Computed values

compound	symmetry	system	theory	remark	result
Ba2AgAsO6	I4/m, No. 87	-	SevenNet-l3i5 (machine-learned potential)	doubtful: it relaxed to a cell whose proportions differ from the given one's by over 8%	E_form -1.61 eV atom⁻¹
Cs4TlI4Cl	I4, No. 79	under uniaxial strain of -0.8% in the [100] direction	HSE06	without LO-TO splitting	ω_max(Γ) 100 cm^-1
Ni3Sn-type La3Al	P63/mmc	-	r2SCAN	-	mean density of states in a window of roughly ±0.2 eV centred on E_F 1.074 states/eV per atom
Ca2LaO2	R-3m, No. 166	-	rVV10	-	mean density of states in a window of roughly ±0.2 eV centred on E_F 0.454 states/eV per atom
Pt2SeS	Fmmm	-0.75% uniaxial strain along [100]	DD-r²SCANH	-	calculated direct gap E_g,dir 1.008 eV
CuAu-ordered Ga0.5Al0.5As	P-4m2, No. 115	-	PET-MAD-S 1.6 (machine-learned potential)	-	energy relative to the R3m phase 1.66 meV atom⁻¹
CaAgI5Br	P1, No. 1	-	PET-OMAD-S (machine-learned potential)	-	E_form -0.81 eV atom⁻¹
MoPt2Au	P4/mmm, No. 123	-	r2SCAN	without LO-TO splitting	ω_max(Γ) 228 cm^-1